Computed values

Calculations on the reaction AlHF* → AlH* + F* on Al-terminated γ-TiAl(110) with optB88-vdW//rev-vdW-DF2 (remark: this method puts whole depositions too far uphill) yield a reaction energy with each species adsorbed separately of 0.29 eV.
Calculations on the Se–Kr pair (neutral atoms, isolated) (lowest electronic state found) with scalar-relativistic r²SCAN yield an E_HOMO at R = 2.2 Å of -5.42 eV, an E_HOMO at R = 2.4 Å of -5.56 eV, an E_HOMO at R = 2.6 Å of -5.60 eV, an E_HOMO at R = 2.8 Å of -5.70 eV, an E_HOMO at R = 3 Å of -5.79 eV and an E_HOMO at R = 3.25 Å of -5.86 eV.
With HSE06 on r²SCAN geometries, we obtain for a Ga atom (bonded to 5 O; 3.94 Å from the defect) at interstitial H (charge -1; as a hydroxyl; nearest metals Ga at 2.4 Å, Zn at 2.6 Å, In at 2.6 Å, Ga at 3.0 Å and Ga at 3.1 Å) in low-density amorphous InGaZnO4 (4.75 g/cm³) (remark: such values missed their lab check; a learned potential made the glass; metals trap two of the electrons, and in HSE06 such forms are almost never as stable as charge +1; includes a lasting rearrangement of the glass) a gallium-71 quadrupolar coupling C_Q of -8.7 MHz.
With RPBE//rev-vdW-DF2, we obtain for the reaction SiCl2* → SiCl* + Cl* on Si-terminated MnP-type RhSi(011) (axes b < a < c) an activation barrier relative to the adsorbed reactant of 0.22 eV and a TS energy vs. gas-phase reactant of -1.68 eV.
Calculations on ion-pair production in the gas phase (e + RuO2F → RuO2⁺ + F⁻ + e) with CCSD(T)//ωB97X-D3(BJ) (remark: not checked against measurements; some of this molecule's thresholds have a large triples correction) yield a minimum energy thermochemically required for the reaction at 0 K of 10.62 eV.
With ωB97X-D3(BJ), we obtain for gaseous Mo(NtBu)(NH2)⁺ (triplet, cation of: amido(tert-butylimido)molybdenum) a Hirshfeld partial charge on molybdenum of 0.93 e, a q_Hirshfeld(NtBu) of 0.09 e, a Hirshfeld group charge q(NH2) of the amido ligand of -0.02 e, a spin population (Hirshfeld) of the molybdenum atom of 2.09, a Hirshfeld spin population on the NtBu ligand of -0.14 and a Hirshfeld spin population of the amido group of 0.05.
Calculations on one triplet O2 molecule in amorphous SiO2 with one OH group to six Si (modelled as Si36O75H6) (at one cell's bottleneck, centred 0.63 Å from the nearest atom of the undisturbed glass, closest contact O to H 1.97 Å) with r²SCAN on r²SCAN+rVV10 geometries (remark: not checked against measurements; the glass is a bond-switching model; the search can miss sites where the gas takes an electron or reacts) yield an activation energy of permeability (peak of the lowest-barrier path across the glass, gas-phase reference) of 0.93 eV and an overall diffusion barrier along the optimal minimum-energy path (MEP) through the glass, referenced to the lowest-energy site of 1.02 eV.
Calculations on the polar Pca2₁ phase of Hf0.5Zr0.5O2 with 6.25 cat.% Ti (clamped to the polar phase's (001) plane at +1% biaxial strain, in its own lowest orientation, one quasi-random Hf15Zr15Ti2O64 cell) with r2SCAN meta-GGA (remark: not checked against measurements) yield a film energy relative to the polar orthorhombic phase (Pca2_1) film of -4.6 meV per formula unit.
With DFT (PBEsol), we obtain for GaN (wurtzite), Zn content 16.7% and Nb content 8.33% of cation sites (stress-free, one quasi-random Ga36Zn8Nb4N48 cell, lowest unconstrained path found for polarization reversal in 48 formula units) (remark: not checked against measurements) a barrier height for polarization switching of 100.8 meV per formula unit.
Calculations on the reaction [C4H9O3P]H* + Hf(MeCp)2Me(OMe) → [C4H9O3P]Hf(MeCp)2(OMe)* + CH4 (Hf(MeCp)2Me(OMe) = methoxo(methyl)bis(methylcyclopentadienyl)hafnium) at a full inhibitor layer of butylphosphonic acid (bound by BuPO3H2 + OH* → PC4H10O3* + H2O; 3.4 per nm²), less one molecule per cell, on amorphous SiO2 with 4.1 OH per 100 Å² of surface (1.45 nm² cell, gas at 10 Pa) with transition-state theory on r²SCAN+rVV10 (remark: not checked against measurements; from a constrained structure, not a true saddle; one patch of a glass that a learned potential made; the slab has a lower form; the true top may be higher; with estimated vibrations) yield an Arrhenius activation energy of the reaction from the adsorbed state at 250 °C of 0.58 eV, a log10(A / s⁻¹) for the reaction from the adsorbed state at 250 °C of 11.2, a log10 k_fwd (k_fwd in s⁻¹, adsorbed reactant) at 250 °C of 5.6, a log10 of the reverse rate constant in s⁻¹ at 250 °C of -6.6 and a decadic logarithm of the reaction probability per incident molecule at 250 °C of -6.0.
With optB88-vdW//rev-vdW-DF2, we obtain for the dissociation step *CH3CO → *CH3 + *CO on the (0001) facet of Co (remark: not checked against measurements) a reaction energy with each species adsorbed separately of -0.51 eV.
With LAK on r²SCAN geometries, we obtain for a Ga atom (bonded to 4 O; 3.51 Å from the defect) at interstitial H (charge -1; as a hydroxyl; nearest metals Ga at 2.4 Å, Zn at 2.6 Å, In at 2.9 Å, Zn at 3.0 Å and Zn at 3.0 Å) in amorphous In-Ga-Zn oxide (In:Ga:Zn = 1:3:2) (remark: such values missed their lab check; a learned potential made the glass; metals trap two of the electrons, and in HSE06 such forms are almost never as stable as charge +1; includes a lasting rearrangement of the glass) a gallium-71 quadrupolar coupling C_Q of 9.8 MHz.
With r²SCAN+rVV10, we obtain for the band of the antisymmetric Si-H stretch of SiH3 bonded to Si (2 modes per cell) at the reacting site after the step SiH4(g) → SiH3* + H* (at an adatom and the nearest rest atom (bare Si and bare Si)) on clean Si(111)-2×2 with adatoms (1.5 nm² cell) (remark: not checked against measurements; this method's intensities are noisy on Si and Ge, and weak ones by twofold or more; the product may have lower forms) an IR band intensity per simulation cell (electric field along the surface normal) of 0.0 km/mol.
Calculations on the gas-phase ion-pair formation e⁻ + AlH(nPr) → AlH⁻ + nPr⁺ (rearranged) + e⁻ with ωB97M-V//ωB97X-D3(BJ) (remark: not checked against measurements) yield a minimum energy thermochemically required for the reaction at 0 K of 8.66 eV.
Calculations on the Σ7 (321)[-111] symmetric tilt grain boundary in rock-salt TiN with PBEsol + Landauer transport (remark: the same calculation in r2SCAN missed its lab check on pure metals' clean boundaries) yield an area-specific resistance of 1.04 fΩ m², a mean electron reflectivity of 57.0 % and an areal Landauer conductance of 0.5492 ×10¹⁵ S/m².
Calculations on the gas-phase dissociative ionization e⁻ + Zr(SiH3)(OMe)3 → Zr(OMe)3⁺ + SiH3 + 2 e⁻ with ωB97M-V//ωB97X-D3(BJ) (remark: not checked against measurements) yield a minimum energy thermochemically required for the reaction at 0 K of 8.56 eV.
Calculations on Ti_{Ge} in Ge-I (net spin 0 μB at charge 0 and 1 μB at charge -1) with HISS (remark: such values missed their lab check) yield an E_rel (q = 0, from the q = -1 geometry) of 0.04 eV, a Huang-Rhys parameter for charge state 0, from the relaxed geometry of charge state -1 of 2.4, an effective harmonic phonon energy of the q = 0 potential energy curve in the 0/-1 configuration coordinate diagram of 17 meV, an E_rel (q = -1, from the q = 0 geometry) of 0.04 eV, a Huang-Rhys parameter for charge state -1, from the relaxed geometry of charge state 0 of 2.4 and an effective harmonic phonon energy of the q = -1 potential energy curve in the 0/-1 configuration coordinate diagram of 16 meV.
Calculations on vacancy-mediated Au diffusion in TaSi2 in P6222 (on Ta's site, paired with a vacancy of Ta, rich limits set by the pure elements or spontaneous vacancies, ignoring other compounds) with r2SCAN meta-GGA (remark: this method missed its lab check; an upper bound; diffusion in real samples may be far faster) yield an E_a for diffusion, equilibrium c_v, Ta-rich of 8.58 eV and an E_a for diffusion, equilibrium c_v, Si-rich of 7.20 eV.
Calculations on the (21-32) twinning boundary in the WC-type phase of WC with r2SCAN meta-GGA yield a maximum interstitial hole radius (hole center to nearest nucleus) of 2.04 Å.
With PBEsol + harmonic transition-state theory on rescaled r²SCAN geometries and vibrations, we obtain for diffusion of interstitial O in Pd in Fm-3m (remark: the same calculation in r2SCAN missed its lab check on diffusivities; run without spin, though r2SCAN would give the crystal moments) a base-10 logarithm of the diffusivity D (m²/s) at 100 °C of -17.4, a base-10 logarithm of the diffusivity D (m²/s) at 400 °C of -12.5, a base-10 logarithm of the diffusivity D (m²/s) at 800 °C of -10.2, an apparent activation energy of the diffusion coefficient at 400 °C of 0.83 eV and a base-10 logarithm of the Arrhenius prefactor for diffusion in m²/s at 400 °C of -6.3.
Calculations on the gas-phase dissociative electron attachment e⁻ + BH2(NMe3) → BH2⁻ + NMe3 with ωB97M-V//ωB97X-D3(BJ) (remark: not checked against measurements; a ground state's spin is unsure) yield a minimum energy thermochemically required for the reaction at 0 K of 1.39 eV.
With ωB97M-V/SMD//B3LYP-D4, we obtain for the first transition state in the aqueous cleavage of the Si-H bond of Si(GeH3)2(OH)-H (a cluster model of SiGe) by water (3 further explicit waters, in pure water, associative path; at this point: Si-O forms and 2 H transfers) a Si–H(leaving group) Wiberg bond index of 0.85, an IAO partial charge of the central Si of 1.00 e, a q_IAO(leaving H) of -0.20 e and a WBI of the forming Si–O bond of 0.49.
Calculations on an interstitial Zn in phosphosilicate glass, one P to every eight Si (charge +2, Fermi level at mid-gap, mean over cells' lowest sites) with DD-PBE0 on r²SCAN geometries (remark: not checked against measurements; the glass is a bond-switching model) yield an E_sol (ref. free Zn atom) of -0.56 eV.
With HSE06 on r²SCAN+rVV10 geometries, we obtain for t-Hf0.5Zr0.5O2:Ni (P42/nmc) with 9.38% Ni on the cation sublattice and 4.69% charge-compensating V_O on the O sublattice (stress-free, one quasi-random Zr15Hf14Ni3O61 cell) (remark: the same calculation in r2SCAN+rVV10 missed its lab check; the tetragonal cell is distorted, and is tetragonal only on average) a relative energy (polar Pca2_1 phase = 0) of -10.4 meV per formula unit.
With ωB97M-V/SMD//B3LYP-D4 with no outer waters, we obtain for the aqueous conversion of [Sr(NO3)(H2O)8]⁺ (capped square antiprismatic, singlet, ligand bound by 1 O) to [Sr(NO3)(H2O)7]⁺ (tricapped trigonal prismatic, singlet, ligand bound by 2 O) (balanced by liquid water; ligand, in any protonation state: nitrate) (remark: not checked against measurements) a ΔG° at 25 °C of -15.8 kJ mol⁻¹.
With HSE06+rVV10 on r²SCAN+rVV10 geometries, we obtain for one Mg atom on free-standing pristine monolayer 1T-PtSe2 (remark: not checked against measurements; may not be converged) an energy barrier for passing through the monolayer from its lowest-energy site of 1.77 eV.
With HSE06 hybrid DFT, we obtain for Mo_{Ga} in zinc-blende GaP (charge +1, 2 unpaired electrons) (remark: from a small supercell, whose images affect the defect strongly) a radial distance R of the 4 nearest P atoms from Mo of 2.37 Å and a longitudinal force constant Φ_L(Mo–P) for the 4 P atoms nearest to Mo of 9.5 eV/Å².
Calculations on an O atom (bonded to 1 In, 2 Ga and 1 Zn; 3.28 Å from the defect) at interstitial H (charge -1; as a hydroxyl; nearest metals Zn at 2.4 Å, Ga at 2.5 Å, Zn at 3.0 Å, In at 3.2 Å and Ga at 3.3 Å) in a-InGaZnO (In:Ga:Zn = 4:2:3) with r2SCAN meta-GGA (remark: such values missed their lab check; a learned potential made the glass; it may ionize in a larger cell; metals trap two of the electrons, and in HSE06 such forms are almost never as stable as charge +1; includes a lasting rearrangement of the glass) yield a C_Q(¹⁷O) of -2.40 MHz and an electric field gradient asymmetry parameter of 0.61.
Calculations on atomic hydrogen on the Ru/Si-terminated (110) face of CsCl-structured RuSi (0.97 nm² cell) with rev-vdW-DF2 (remark: the surface itself rearranges) yield a work function of the adsorbate-covered surface at 20.6 per nm² of 4.60 eV, a mean atoms-in-molecules (Bader) net charge per adsorbate at 20.6 per square nanometre of -0.25 e, a work function of the adsorbate-covered surface at 23.7 per nm² of 4.37 eV and a mean atoms-in-molecules (Bader) net charge per adsorbate at 23.7 per square nanometre of -0.26 e.
Calculations on Ca-substituted polar orthorhombic ZrO2 with Ca on 3.12% of cation sites and 1.56% of the O sites vacant to compensate it (stress-free, one quasi-random Zr31CaO63 cell, uniform polarization reversal with oxygen crossing the cation planes, through Pbcm) with r2SCAN meta-GGA (remark: the same calculation in r2SCAN+rVV10 missed its lab check; real films switch at far lower fields) yield an intrinsic coercive field from the maximum slope of the switching path, forward of 15.5 MV/cm and an intrinsic coercive field from the maximum slope of the switching path, backward of 15.4 MV/cm.
Calculations on a vacancy of Ga next to a vacancy of N in wurtzite GaN in P63mc (charge +3, spin 3/2, about Cs symmetry, nucleus: N with 3 Ga at 1.93 to 1.94 Å, with the most spin, mean of 3 alike) with HSE06 hybrid DFT (remark: a state with opposed spins is lower; the ground state is unsure) yield an integrated p spin density inside the atomic PAW sphere of 0.547 electrons.
Calculations on an In atom (bonded to 4 O; 3.92 Å from the defect) at interstitial H (charge +1; as a hydroxyl; nearest metals In at 2.7 Å, In at 2.7 Å, In at 2.7 Å, In at 2.8 Å and In at 2.9 Å) in amorphous In2O3 with r2SCAN meta-GGA (remark: such values missed their lab check, which had only other elements; a learned potential made the glass) yield a ¹¹⁵In NMR quadrupolar coupling parameter C_Q of 96 MHz and an electric field gradient asymmetry parameter of 0.59.